Calculated properties

transition-state theory on r²SCAN+rVV10 predicts that the reaction B-O + HCl → B-Cl + H-O of one molecule with one B-O bond in BSG (Si$_{30}$B$_8$O$_{72}$, B:Si = 4:15) (at one 1.37 Å bond picked for a low transition state, with the attacked B bonded to 3 O, and the leaving O to 1 B and 1 Si at an angle of 130° to the bond) (remark: not checked against measurements; the glass is a bond-switching model; the attacked bond doesn't fully break; no tunnelling or back reaction) has a log10 of the frequency factor in s⁻¹ at 25 °C, zero-point term included of 12.3, a log10 of the rate constant in s⁻¹ from the pre-reaction complex at 400 °C of 5.4, a lg r at 400 °C (reaction frequency r per bond in s⁻¹, gas uptake equilibrated at 1 bar) of 2.2, a log10 of the frequency factor in s⁻¹ at 400 °C, zero-point term included of 12.0, a log10 of the rate constant in s⁻¹ from the pre-reaction complex at 900 °C of 8.1 and a lg r at 900 °C (reaction frequency r per bond in s⁻¹, gas uptake equilibrated at 1 bar) of 3.8.
HSE06 on r²SCAN geometries gives an O atom (bonded to 4 Zn; 3.77 Å from the defect) at interstitial H (charge -1; as a hydroxyl; nearest metals Zn at 2.4 Å, Ga at 2.4 Å, Zn at 2.5 Å, Zn at 2.7 Å and Zn at 2.7 Å) in amorphous Ga-Zn mixed oxide with a molar Ga-to-Zn ratio of 1:5 (remark: such values missed their lab check; a learned potential made the glass; metals trap two of the electrons, and in HSE06 such forms are almost never as stable as charge +1; includes a lasting rearrangement of the glass) a ¹⁷O quadrupolar coupling constant C_Q of 2.32 MHz.
r2SCAN meta-GGA predicts that Si GB diffusion, Σ13 (510)[001] symmetric tilt boundary in bcc Mo (remark: this method missed its lab check) has an excess energy of Si on a substitutional site over the most favorable Si configuration there of 0.01 eV, a ΔE(Si_Mo–V_Mo) vs. the lowest-energy Si configuration there of 0.87 eV and an interstitial or interstitialcy Si defect energy, with the most stable Si state there as zero of 0.00 eV.
r²SCAN on HSE06 geometries gives an osmium-on-aluminum substitution (Os$_\text{Al}$) in aluminum nitride (charge +2, spin 1/2, about Cs symmetry, nucleus: N with 1 Os at 1.94 Å and 3 Al at 1.94 to 1.95 Å, 1.94 Å from the atom with the most spin) (remark: in a test radical the isotropic part was over 25% off the all-electron value) a ¹⁴N isotropic hyperfine coupling constant of 0.43 MHz and a dipolar hyperfine coupling T of ¹⁴N (A∥ = A$_{iso}$ + 2T) of 1.65 MHz.
r²SCAN+rVV10 predicts that the reaction O-H* + WF6 → O-WF5* + HF (first ligand exchange) on GaAs(110), with one OH on each top Ga and one H on each top As (1.35 nm² cell) has a d_W-O (new bond, final state) of 1.79 Å.
harmonic transition-state theory on rev-vdW-DF2 predicts that the reaction Ni(CH3CH(CH3)NC(CH3)NC(CH3)CH3)(iPr-amd)* → Ni(iPr-amd)* + CH3CH(CH3)NC(CH3)NC(CH3)CH3* on Al-terminated Ni2Al3(10-11) (iPr-amd: N,N'-diisopropylacetamidinate) (remark: this method missed its lab check on barriers; the saddle has no imaginary mode on a rigid slab) has a log10(k$_1$/s⁻¹), forward step, T = 200 °C of 7.8, a log10(k$_1$/s⁻¹), forward step, T = 300 °C of 8.7, a log10(k$_1$/s⁻¹), forward step, T = 400 °C of 9.3 and a log₁₀(k_−1/s⁻¹), reverse step, per site with θ = 1 for each reacting adsorbate, T = 300 °C of -4.0.
HSE06 hybrid DFT gives the complex formed by a zirconium-on-hafnium substitution and a strontium-on-hafnium substitution (Zr$_\text{Hf}$–Sr$_\text{Hf}$) in monoclinic hafnium oxide (charge -1, spin 1/2, about C1 symmetry, nucleus: Hf with 7 O at 1.97 to 2.28 Å, 2.1 Å from the atom with the most spin) an integrated spin magnetization in the atom's Voronoi volume of -0.012 electrons, an atomic s spin population ρ$_s$ (PAW sphere) of -0.001 electrons and a d-orbital spin population in the atom's PAW sphere of -0.012 electrons.
rev-vdW-DF2 predicts that an ordered monolayer of the phosphonic acid C7H9O3P (R-PO(OH)2 → RPO3H* + ½ H2, R = benzyl) on clean Ni(111) (4.81 molecules per nm², 2 per cell) (remark: not checked against measurements; uncertain by about 0.2 μB) has an adsorption-induced change in the spin magnetic moment of the ferromagnetic slab of 0.2 μB per molecule.
r²SCAN+rVV10//rev-vdW-DF2 predicts that SiH2I adsorbed on Ru/Si-terminated CsCl-type RuSi(110) precovered with 3.1 PF3 per nm² (0.97 nm² cell) (remark: the same calculation in rev-vdW-DF2 missed its lab check on clean surfaces) has a ΔE$_f$ (vs. SiH$_4$(g), HI(g), H$_2$(g)) of -2.19 eV and a shift in adsorption energy vs. the clean surface (positive if weaker) of 0.23 eV.
r²SCAN-D4//ωB97X-D3(BJ) predicts that Nb(CH$_3$O)$_5$ + NH$_2$ → Nb(CH$_3$O)$_4$(HCHO) + NH$_3$ (abstraction, gas phase) (remark: the same calculation in ωB97M-V missed its lab check on activation energies) has an activation enthalpy at 298 K relative to the separated reactants on the doublet surface of -45.1 kJ/mol.
optB86b-vdW on r²SCAN geometries predicts that Ag migration by the vacancy mechanism in Mo2C (Pbcn) (on Mo's site, paired with a vacancy of Mo, axes a < c < b) (remark: the same calculation in r2SCAN missed its lab check) has an activation energy of diffusion at a fixed vacancy concentration of 2.48 eV.
HSE06 ΔSCF on r²SCAN+rVV10 geometries predicts that a C atom (bonded to N and 2 C) of intact adsorbed aniline on bixbyite In$_2$O$_3$ exposing an adsorbate-free (111) plane (coverage 0.56 per nm²) has a BE(C 1s) relative to E$_{vac}$ of the surface prior to adsorption (single-line experimental calibration) of 291.88 eV.
optB88-vdW//rev-vdW-DF2 gives the reaction RhF6* → RhF5* + F* on Rh(111) precovered with 23.8 B per nm² (1.01 nm² cell) (remark: the same calculation in rev-vdW-DF2 missed its lab check on clean surfaces' barriers; the layer has a lower arrangement that the search missed; the surface itself rearranges; counts from the reactant's rearranged layer; it binds differently on the clean surface) an E$_{TS}$(covered) − E$_{TS}$(clean), both relative to the gas phase of -3.40 eV.
PBE0-D3(BJ)/SMD//B3LYP-D4 predicts that the aqueous cleavage of the Si-C bond of Si(OH)2F-CH2SiH3 (a cluster model of SiC or SiCO) by F⁻ with NH4⁺ (3 further explicit waters, etchant at 1 mol/L, its parts already together, associative path) (remark: this method missed its lab check) has a Gibbs free energy of the reactant complex relative to the separated reactants at 25 °C of 1.3 kJ/mol, a Gibbs free energy of the first transition state (Si-F bond formation) relative to the separated reactants at 25 °C of 32.4 kJ/mol, a G$_{rel}$ of the intermediate (adduct, 25 °C, separated reactants as reference) of 18.5 kJ/mol, a relative free energy of TS2 at 25 °C (Si-C cleavage and H transfer, separated reactants taken as zero) of 144.3 kJ/mol and a ΔG$_{PC}$ relative to isolated reactants (T = 25 °C) of -67.1 kJ/mol.
ωB97X-D3(BJ) predicts that the product adduct in the gas-phase ligand-exchange reaction of ReF$_6$ with AlH$_3$ to give ReHF$_5$ and AlH$_2$F (doublet) has an Al–F separation for the bond created by the reaction of 1.83 Å and a Mayer bond order for the aluminum–fluorine bond established in the course of the reaction of 0.57.
rev-vdW-DF2 gives the SiClOCH$_3$* → CH$_3$O* + SiCl* step on the Si-terminated ZrSi$_2$(021) slab (bulk axes ordered c < a < b) (remark: this method missed its lab check; the barrier may be too low, as DFT didn't follow the whole path) an E$_{TS}$ − E$_{IS}$, with the adsorbed reactant as initial state of 0.54 eV.
rev-vdW-DF2 gives Fe-for-N substitution in a suspended h-BN monolayer a most stable charge state for E$_F$ at midgap of 0.00 e.
r²SCAN+rVV10 predicts that the etch step *NH + HCl(g) → Cl (on 2 W) + *NH-H (HCl splitting its H-Cl bond; once the site has reacted with 1 HCl) on bare tetragonal W2N(001), of the β-Mo2N type (1.46 nm² cell) (remark: its electronic state is in doubt; the reference surface relaxed to a lower form; the saddle covers only a later part of the step; the surface is metastable, as it has a lower form) has a ZPE(TS) − ZPE(IS), with IS the start of the reaction path of -0.03 eV.
rev-vdW-DF2 gives the band of the up-and-down vibration of H bonded to three Ru (mixed with the in-plane vibration of H bonded to three Ru; 3 modes per cell) at the reacting site after the step SiH3* → SiH2* + H* (earlier: SiH4 dissociates at its bond to H) on bare Ru(0001) (1.0 nm² cell) (remark: not checked against measurements; other bonds also changed, which the equation doesn't show; the product may have lower forms) an IR intensity per cell from the dynamic dipole normal to the surface of 0.0 km/mol.
HISS predicts that Zn_Al defect near the interface between amorphous Al$_2$O$_3$ and the amorphous InGaZnO$_4$ beneath it (0.0 Å into the amorphous InGaZnO4 from interface 1, at a site bonded to 5 O) (remark: one site in one model; involves a charge at which the stack's own anions bond to each other; the same calculation in HSE06 missed its lab check) has a (+1/-1) charge transition level above the a-InGaZnO$_4$ VBM of 2.11 eV.
RPBE//rev-vdW-DF2 predicts that cyclo[C(CH3)CHCCHCH] adsorbed on Al-terminated D023-ZrAl3(110) (remark: the same calculation in rev-vdW-DF2 missed its lab check) has an energy of formation from CH$_4$(g) and H$_2$(g) of 7.28 eV.
HISS predicts that the complex formed by a substitutional selenium dopant and a substitutional sulfur dopant (Se$_\text{Si}$–S$_\text{Si}$) in silicon (net spin 0 μB at charge +2 and 1 μB at charge +1) (remark: such values missed their lab check) has a reorganization energy in charge state +2, from the optimized geometry of charge state +1 of 0.02 eV, a dimensionless Huang–Rhys coupling constant S for the defect relaxing in charge state +2 from its charge +1 geometry of 0.85, an effective harmonic phonon energy of the q = +2 potential energy curve in the +2/+1 configuration coordinate diagram of 25 meV, a reorganization energy in charge state +1, from the optimized geometry of charge state +2 of 0.02 eV, a dimensionless Huang–Rhys coupling constant S for the defect relaxing in charge state +1 from its charge +2 geometry of 0.82 and an effective harmonic phonon energy of the q = +1 potential energy curve in the +2/+1 configuration coordinate diagram of 25 meV.
dielectric-dependent r²SCAN hybrid on r²SCAN geometries gives Fe on Al's site at the As core of the 30° Shockley partial in AlAs (F-43m) (Burgers vector 1/6⟨112⟩, line along ⟨110⟩, glide plane (111), core structure: glide set, with its core atoms paired along the line, one defect per 16.1 Å of line) (remark: the same calculation in r2SCAN missed its lab check in Si; includes the potential of a charged line, which depends on the cell) an E$_b$ to the dislocation (q = -1, E$_b$ > 0 attractive) of 0.62 eV.
r2SCAN meta-GGA gives a Ga atom (bonded to 5 O; 3.35 Å from the defect) at interstitial H (charge +1; as a hydroxyl; nearest metals Ga at 2.4 Å, In at 2.7 Å, Ga at 3.0 Å, Zn at 3.1 Å and Ga at 3.4 Å) in amorphous In-Ga-Zn-O (In:Ga:Zn = 1:4:1) (remark: not checked against measurements; a learned potential made the glass; without the cell's charged background, about 0.2 eV higher per unit of positive charge; with the core hole its sign may differ) an initial-state ΔBE(Ga 1s) vs. the Ga mean in the defect-free film of 0.14 eV and a Ga 1s binding energy shift in the initial-state approximation, relative to the same atom without the defect of 0.10 eV.